Computed values

Ti<sub>4</sub>BN<sub>2</sub> (Cmcm), neutral nitrogen vacancy, in the nitrogen-rich limit | DFT-r2SCAN | energy of formation: 4.44 eV
intermetallic Pd<sub>3</sub>Cu<sub>3</sub>Ga<sub>2</sub> (Pmmm), neutral gallium vacancy, in the gallium-rich limit | DFT-r2SCAN | energy of formation: 1.71 eV
ordered Cd<sub>0.5</sub>Zn<sub>0.5</sub>S (P-4m2), neutral zinc vacancy, in the zinc-rich limit | DFT-r2SCAN | energy of formation: 4.52 eV
CsAg3Te2 (C2/m), neutral Te vacancy, Te-rich | r2SCAN+rVV10 | energy of formation: 1.88 eV
Cu<sub>2</sub>GeTeSe<sub>2</sub> (Imm2), neutral selenium vacancy, in the selenium-rich limit | DFT-r2SCAN | energy of formation: 1.77 eV
intermetallic Ca<sub>2</sub>PtCu (P2<sub>1</sub>/m), neutral copper vacancy, in the copper-rich limit | DFT-r2SCAN | energy of formation: 0.35 eV
CuGeAsSe (Pmn21), neutral Cu vacancy, Cu-rich | DFT-r2SCAN | energy of formation: 0.34 eV
As<sub>2</sub>Te<sub>2</sub>S (R-3m), neutral sulfur vacancy, in the sulfur-rich limit | r2SCAN+rVV10 | energy of formation: 1.85 eV
Ag<sub>2</sub>HgSiSe<sub>3</sub>S (Cm), neutral sulfur vacancy, in the sulfur-rich limit | DFT-HSE06 | energy of formation: 2.07 eV
alpha-Zn2V2O7 (C2/c), neutral O vacancy, O-rich | DFT-r2SCAN | energy of formation: 4.05 eV
AgZnGaSe<sub>3</sub> (silver zinc gallium selenide) (C222<sub>1</sub>), neutral zinc vacancy, in the zinc-rich limit | DFT-r2SCAN | energy of formation: 2.83 eV
LiSrN (lithium strontium nitride) (Pnma), neutral nitrogen vacancy, in the nitrogen-rich limit | DFT-r2SCAN | energy of formation: 2.41 eV
ordered Mg<sub>0.25</sub>Cd<sub>0.75</sub>S (Pmn2<sub>1</sub>), neutral cadmium vacancy, in the cadmium-rich limit | r2SCAN+rVV10 | energy of formation: 4.55 eV
intermetallic Sc<sub>3</sub>Ag<sub>4</sub>Al<sub>4</sub> (Immm), neutral aluminum vacancy, in the aluminum-rich limit | DFT-r2SCAN | energy of formation: 1.13 eV
BaPt2 (Fd-3m), neutral Pt vacancy, Pt-rich | DFT-r2SCAN | energy of formation: 1.62 eV
Tl<sub>3</sub>HoSe<sub>3</sub> (thallium holmium selenide) (P2<sub>1</sub>/m), neutral thallium vacancy, in the thallium-rich limit | r2SCAN+rVV10 | energy of formation: 1.37 eV
YRhSn2 (Cmcm), neutral Y vacancy, Y-rich | DFT-r2SCAN | energy of formation: 2.42 eV
ordered Ga<sub>0.75</sub>Al<sub>0.25</sub>N (P-4m2), neutral nitrogen vacancy, in the nitrogen-rich limit | DFT-r2SCAN | energy of formation: 4.11 eV
rock-salt tin monoselenide (Fm-3m), neutral selenium vacancy, in the selenium-rich limit | r2SCAN+rVV10 | energy of formation: 2.14 eV
Sr<sub>3</sub>MoO<sub>6</sub> (strontium molybdenum oxide) (R-3), neutral oxygen vacancy, in the oxygen-rich limit | DFT-r2SCAN | energy of formation: 5.19 eV
TaMoO<sub>4</sub> (tantalum molybdenum oxide) (Cmmm), neutral molybdenum vacancy, in the molybdenum-rich limit | r2SCAN+U | energy of formation: 3.56 eV
AlRuO<sub>4</sub> (aluminum ruthenium oxide) (P2<sub>1</sub>/c), neutral aluminum vacancy, in the aluminum-rich limit | DFT-r2SCAN | energy of formation: 10.49 eV
Zr<sub>2</sub>Al<sub>3</sub>C<sub>4</sub> (zirconium aluminum carbide) (P6<sub>3</sub>/mmc), neutral carbon vacancy, in the carbon-rich limit | DFT-r2SCAN | energy of formation: 2.09 eV
CdInPSe (R3m), neutral selenium vacancy, in the selenium-rich limit | r2SCAN+rVV10 | energy of formation: 2.84 eV